Si46N32C26H28 model of a-SiCN:H at 21 at% H, one NO molecule, at one cell's lowest site, centred 2.15 Å from the nearest atom of the undisturbed glass, closest contact N to H 2.45 Å
functional: rev-vdW-DF2 on r2SCAN+rVV10 geometries
remark: not checked against measurements; the glass is a bond-switching model; bonds of the glass change; the search can miss sites where the gas takes an electron or reacts; for the intact gas, which may also react with the glass
ΔE_sol (free gas → dissolved state, negative if exothermic): -0.57 eV

amorphous-phase InGaZnO4, In atom (with a share of the trapped electrons; neighbours O at 2.05, 2.22, 2.31, 2.32 and 2.47 Å; nearest metal In at 2.84 Å; 2.14 Å from the defect) at an O vacancy (charge 0; the missing O was bonded to 3 In and 1 Zn; nearest metals In at 1.3 Å, In at 2.1 Å, Zn at 2.2 Å, In at 2.9 Å and Ga at 3.0 Å)
functional: LAK on r2SCAN geometries
remark: such values missed their lab check, which had only other elements; a learned potential made the glass
QCC C_Q for In-115: -355 MHz
quadrupole asymmetry parameter η: 0.42